Computed values

- the Si-terminated fluorite CoSi2(111) / 4 atomic planes of hcp Ti(0001) / Si-terminated fluorite CoSi2(111) junction, listed from the bottom up, matched at 7:12:7 surface cells, strained by up to 1.5%, each crystal's close-packed rows turned from the last one's by 11° then 11°, the two leads aligned: r²SCAN (remark: an idealized interface; a layer is distorted or partly rebuilt) interlayer spacing (between the Ti and the upper CoSi2) 1.81 Å, shortest distance from Ti atoms in the titanium layer to Si atoms in the upper CoSi2 2.46 Å, shortest distance from Ti atoms in the titanium layer to Co atoms in the upper CoSi2 2.61 Å
- bare TiN(100), surface Ti atom (bonded to 5 N, and to Cl of the adsorbate; 0.1 Å below the adsorbate-free surface's top heavy atom; one of 2 alike) beside the adsorbed product of the step TiCl3* → TiCl2* + Cl* (earlier: TiCl4 dissociates at its bond to Cl), coverage 0.86 per nm²: r²SCAN ΔSCF on r²SCAN+rVV10 geometries (remark: its lab check passed, but had no case like this; its calibration, in a metal, may not carry over; the product may have lower forms) BE(Ti 2p3/2) relative to the Fermi edge with single-line experimental calibration 454.85 eV
- bare anatase TiO2(101), ordered monolayer of the sulfonic acid C10H5F17O3S (R-SO3H → RSO3* + H*, R = 1H,1H,2H,2H-perfluorodecyl, H* on a surface anion), 3.45 molecules per nm², 2 per cell: r²SCAN+rVV10 on rev-vdW-DF2 geometries (remark: this kind of calculation missed its lab check; such changes were mostly too negative) coating-induced vacuum level shift without band bending 0.58 eV
- CH3NCH* → CH3N* + CH* on the Al/Cu-terminated θ-CuAl2(101) surface: r²SCAN+rVV10//rev-vdW-DF2 (remark: not checked against measurements) ΔE_rxn (species adsorbed separately) -0.14 eV
- CH2CHCCH2 on Rh(211) with 5.6 preadsorbed O atoms per nm², lateral cell area: 1.07 nm²: r²SCAN+rVV10//rev-vdW-DF2 (remark: the same calculation in rev-vdW-DF2 missed its lab check on clean surfaces; the layer rearranges into a higher form than its reference, and a lower one may exist; the search may have missed a lower arrangement of the layer; the slab's lower magnetic state isn't used) E_f (vs. CH4(g), H2(g)) 3.80 eV, change in adsorbate binding energy from the clean surface (positive = weakened, negative = strengthened) 0.62 eV
- fully H-covered Si(110) (one terminal H per top Si), O atom (bonded to Ru; one of 2 alike) of intact adsorbed RuO4, surface concentration Γ = 0.80 nm⁻²: r²SCAN+rVV10 (remark: at best metastable, as a reacted form is lower; a bond of the surface opens) internuclear distance of the oxygen-ruthenium bond 1.67 Å, z coordinate relative to the highest non-hydrogen atom of the slab without adsorbate 3.6 Å
- reaction of SiCl(CH3)(OCH3)2 with CH3OH to form SiCl(OCH3)3 and CH4 in the gas phase: ωB97M-V//ωB97X-D3(BJ) ΔHr(T = 298 K) -110.1 kJ mol⁻¹, free enthalpy of reaction ΔrG at 100 °C and 1 bar -96.0 kJ mol⁻¹, free enthalpy of reaction ΔrG at 200 °C and 1 bar -91.5 kJ mol⁻¹, free enthalpy of reaction ΔrG at 300 °C and 1 bar -86.8 kJ mol⁻¹, free enthalpy of reaction ΔrG at 400 °C and 1 bar -82.0 kJ mol⁻¹
- the gas-phase protolysis Ga(C2H5)3 + CH3C(O)OH → Ga(CH3C(O)O)(C2H5)2 + C2H6: r²SCAN-D4//ωB97X-D3(BJ) (remark: the same calculation in ωB97M-V missed its lab check on activation energies) H(TS) − H(separated reactants) at 298 K on the singlet (S = 0) surface -58.1 kJ mol⁻¹